TM run on AuPbBi [P3m1] finished: N(E) within ~0.2 eV of E_F = 0.436 states/eV per atom, average v_F = 8.662 10⁵ m/s